Simulation summary

r2SCAN run on scandium iridium antimonide (Sc6IrSb2) (P-62m, No. 189), (10-10) surface, 19.8 Å thin film finished: density of states within about 0.2 eV of the Fermi level = 1.055 states/eV per atom
BEEF-vdW run on yttrium bismuth selenide (Y6BiSe5) (C2/m, No. 12), (010) surface, 6.1 Å thin film finished: work function = 3.1 eV
PBEsol run on CaCu2Al intermetallic, film, in (11-20) orientation,, t ≈ 10 Å, outermost Al atoms replaced with Sn finished: work function = 4.0 eV
PET-OMAD-S (machine-learned potential) run on Sn3Ge6Si (Cm, No. 8), Sn-site Sb (site 1 of 3), substitution level 1/9 finished: substitution energy = 0.4 eV
HISS run on FrRbMnF6 (F-43m), (110) surface, 9.4 Å film finished: ionization potential = 10.3 eV
r2SCAN run on Ti6WIr5 intermetallic (Cmmm, No. 65), neutral Ir vacancy (site 2 of 3), simulation box of 36 atoms (remark: doubtful: the result may have an error that comes from the set-up or the analysis) finished: mean outward shift of the defect site's first shell of neighbours = -0.041 Å
HSE06 run on LaYIn6 intermetallic (P4/mmm, No. 123), In-site Zn (next to 8 In, 2 La and 2 Y), substitution level 1/24 finished: substitution energy = 0.4 eV
HSE06 run on cubic BaZrO3, O-site Si, doped with 8.33% silicon finished: calculated gap between filled and empty levels = 1.317 eV, net spin moment of the cell = 2 μB, largest spin moment on one atom = 0.820 μB
r²SCAN+rVV10 run on MgSc3Ni2 intermetallic (P4/mmm, No. 123), (101) surface, 9.1 Å thin film finished: surface energy = 1.8 J/m²
optPBE-vdW run on CuTeSe (P213), (001) surface, 9.4 Å film finished: density of states within about 0.2 eV of the Fermi level = 0.744 states/eV per atom
r²SCAN+D4 run on (110)-oriented Ga4SiO8 surface (C2/m, No. 12), 8.5 Å thin film finished: ionization potential = 7.7 eV
PBEsol run on huanzalaite (MgWO4), W-site Si, substitution level 1/4 finished: net spin moment of the cell = 2 μB, largest spin moment on one atom = 0.509 μB
HISS run on RaBiO2I (Cmcm, No. 63) finished: calculated band gap = 4.3 eV
HISS run on Ag2Cr2SiS6 (C2/m, No. 12) (remark: not the ground state) finished: calculated widest gap near the Fermi level = 2.317 eV, calculated gap between filled and empty levels = 2.317 eV, largest spin moment on one atom = 2.969 μB
LDA run on Y2CoZn intermetallic (Fm-3m, No. 225), (110) surface, 9.6 Å thin film (remark: doubtful: it includes the strain energy of another functional's geometry) finished: surface energy = 1.2 J/m²
PBEsol+DMFT run on HfFePd6 (P4/mmm), neutral Pd vacancy (next to 4 Hf and 8 Pd), 32-atom cell finished: largest lasting moment of a d shell in the paramagnet = 2.964 μB, largest instantaneous moment of a d shell = 3.064 μB
r2SCAN run on WRh7 (Fm-3m), neutral Rh vacancy (next to 12 Rh), 32-atom cell finished: mean outward shift of the defect site's first shell of neighbours = -0.008 Å, largest shift of a host atom = 0.008 Å
r²SCAN+D3(BJ)-ATM run on Sc3Pd12Sn intermetallic (P4/mmm, No. 123), neutral Pd vacancy (site 2 of 5), pure-element reservoirs, 32-atom supercell finished: formation energy = 1.2 eV
HISS+SOC run on (100)-oriented In2AlAs2Sb surface (I-4m2, No. 119), 10.8 Å thin film finished: electron affinity = 4.0 eV
r²SCAN+rVV10 run on Ta3MnSe8 (Imm2), P substituting for Se (site 4 of 4), 1 in 16 (remark: not the ground state) finished: substitution energy = 0.6 eV
LDA run on CaCuIn intermetallic (P31m, No. 157) finished: density of states within about 0.4 eV of the Fermi level = 0.571 states/eV per atom
r2SCAN run on Fe3Ni5 intermetallic (R3m, No. 160), (11-20) surface, 6.2 Å thin film finished: work function = 4.1 eV
rev-vdW-DF2 run on Cd3Zn3STe5 (P1, No. 1), neutral Te vacancy (site 5 of 5), pure-element reservoirs, 24-atom supercell (remark: doubtful: it includes the strain energy of another functional's geometry) finished: formation energy = 2.5 eV
PBEsol+SOC run on (100)-oriented Pr2O2Te surface (I4/mmm, No. 139), 5.9 Å thin film finished: work function = 3.2 eV
r2SCAN run on Cd4SSeTe2 (I-42m, No. 121), Se-site As, substitution level 1/4 finished: lattice constant a = 6.328 Å, lattice constant c = 12.37 Å, mean distance from the doped site to its 4 nearest neighbours = 2.644 Å, change in volume per atom = -0.117 %
r²SCAN+rVV10 run on ScAu4 intermetallic (C2/m, No. 12), neutral Au vacancy, simulation box of 30 atoms (remark: doubtful: the average over energy may be far from the value at the Fermi level itself, and can even change the other way) finished: density of states within about 0.4 eV of the Fermi level = 0.305 states/eV per atom
HSE06 run on strontium calcium oxide (Sr5CaO6) (C2/m, No. 12), Sr-site Y (site 2 of 3), doped with 20% yttrium finished: calculated widest gap near the Fermi level = 4.615 eV, calculated gap between filled and empty levels = 0.000 eV
BEEF-vdW run on Au2Al intermetallic (Cmc21, No. 36), (010) surface, 4.4 Å thin film finished: calculated band gap = 0.0 eV [experiment: bulk Au2Al (phase not stated): band gap = 0 eV (metallic, no gap)]
r2SCAN run on Co5Ga3 (Cmmm), In substituting for Ga (8-fold site), 1 in 12 finished: lattice constant a = 5.720 Å, lattice constant b = 8.138 Å, lattice constant c = 4.054 Å, mean distance from the doped site to its 8 nearest neighbours = 2.571 Å, change in volume per atom = 1.890 %
PBEsol run on LiSrSb (P4/nmm) finished: elastic constant C44 = 26.33 GPa, Poisson's ratio (Hill average) = 0.214, longitudinal speed of sound in a polycrystal = 3.954 km/s, transverse speed of sound in a polycrystal = 2.386 km/s, elastic Debye temperature = 262.1 K
HSE06 run on Co2NiAl4 intermetallic (R3m, No. 160) (remark: doubtful: it includes the strain energy of another functional's geometry) finished: formation energy = -0.3 eV per atom
HSE06 run on Sr4Ti2MoRuO12 (I4/mmm, No. 139) finished: mean electron effective mass = 1.05 electron masses